First-principles data

1. Ga6N5P [Cm], +1.5% biaxial strain in the (001) plane: GFN1-xTB (tight binding) ΔE vs. the undeformed cell 3.093 meV atom⁻¹, avg. in-plane stress (+ = tension) 2.238 GPa
2. orthorhombic TiTaWMo [Cmm2, #35], +1.6% equibiaxial strain in (010), other strain components zero: EAM (force field) ΔE vs. the undeformed cell 11.87 meV atom⁻¹, avg. in-plane stress (+ = tension) 6.869 GPa